Sr2Cu6Sn (C2/m)
functional: HSE
formation energy per atom: -0.10 eV atom⁻¹

Sn4SSeTe2 (P4/mmm)
functional: r²SCAN
formation energy per atom: -0.27 eV atom⁻¹

Fe3Pt12Cu (P4/mmm)
functional: HSE
remark: not the ground state
formation energy per atom: -0.40 eV atom⁻¹

C26H12Cl4GaSe14 (P2_1/m)
functional: rVV10
formation energy per atom: 0.09 eV atom⁻¹

Hf2IrRhCo2Ga2 (P-4m2)
functional: DFT-LDA
remark: doubtful: it includes the strain energy of another functional's geometry
formation energy per atom: -0.67 eV atom⁻¹

TaNbTe4 (R3m)
functional: r²SCAN+D3(BJ)
formation energy per atom: -0.45 eV atom⁻¹

Cd2GeSiN4 (I-42m)
functional: RPA@r²SCAN
formation energy per atom: -0.22 eV atom⁻¹

Sr3Pd3Ga2Sn (Cm)
functional: GGA-PBEsol
formation energy per atom: -0.65 eV atom⁻¹

Au2SnSb (P-6m2)
functional: r²SCAN
formation energy per atom: -0.08 eV atom⁻¹

NiMnSb2O8 (Cmmm)
functional: r²SCAN-L
remark: doubtful: it includes the strain energy of another functional's geometry
formation energy per atom: -1.54 eV atom⁻¹

BaMgAg2V2O8 (P-3)
functional: DFT-LDA
remark: doubtful: it includes the strain energy of another functional's geometry
formation energy per atom: -2.36 eV atom⁻¹

Ba2CaMnO6 (Fm-3m)
functional: rMS-RPBEl
remark: doubtful: it includes the strain energy of another functional's geometry
formation energy per atom: -2.10 eV atom⁻¹

Ca3Hf2Se7 (I4/mmm)
functional: GGA-PBEsol
formation energy per atom: -1.39 eV atom⁻¹

PbHgSe2 (P4/mmm)
functional: MS-B86bl
formation energy per atom: -0.20 eV atom⁻¹

Au2Cu2SnBi (Cmmm)
functional: GGA-PBEsol
formation energy per atom: -0.06 eV atom⁻¹

Ag2InNiF8 (P2/m)
functional: MS1
remark: doubtful: it includes the strain energy of another functional's geometry
formation energy per atom: -1.75 eV atom⁻¹

AgIn3As2Te2 (P-4m2)
functional: r²SCAN
formation energy per atom: -0.37 eV atom⁻¹

RbKNaAgF6 (F-43m)
functional: r²SCAN
formation energy per atom: -2.31 eV atom⁻¹

SiSe (silicon monoselenide) (Fm-3m)
functional: HSE
remark: doubtful: it includes the strain energy of another functional's geometry
formation energy per atom: 0.16 eV atom⁻¹

Ni3Cu5 (P4mm)
functional: GGA-PBEsol
formation energy per atom: 0.02 eV atom⁻¹

BaGe2 (P-3m1)
functional: PET-OMAD-S (machine-learned potential)
formation energy per atom: -0.55 eV atom⁻¹

Be2SnPbP4 (I-4)
functional: HSE
remark: doubtful: it includes the strain energy of another functional's geometry
formation energy per atom: -0.17 eV atom⁻¹

Cs2SnCl2At2 (I4/mmm)
functional: HSE
formation energy per atom: -1.53 eV atom⁻¹

Y2Au4In3 (P-3m1)
functional: AM05
remark: doubtful: it includes the strain energy of another functional's geometry
formation energy per atom: -0.60 eV atom⁻¹

W3Sn (Pm-3n)
functional: PET-OMat-S (machine-learned potential)
formation energy per atom: 0.39 eV atom⁻¹

Cu5Zn4Ga (P4/mmm)
functional: r²SCAN
formation energy per atom: -0.09 eV atom⁻¹

ZrTiSe2Te2 (P3m1)
functional: r²SCAN+D3(BJ)
formation energy per atom: -1.18 eV atom⁻¹

PtNi2CuRu4 (P4mm)
functional: HSE
formation energy per atom: 0.30 eV atom⁻¹

VSi2 (Pnma)
functional: r²SCAN
formation energy per atom: -0.31 eV atom⁻¹
expt.: VSi2 (hexagonal, P6222): formation enthalpy -122.2 kJ/mol (298 K)

Ti2Nb2B3 (R-3m)
functional: GGA-PBEsol
formation energy per atom: -0.31 eV atom⁻¹

Zr2Fe2In (P4/mbm)
functional: GGA-PBEsol
formation energy per atom: -0.23 eV atom⁻¹

YGaO3 (Pm-3m)
functional: GGA-PBEsol
formation energy per atom: -2.57 eV atom⁻¹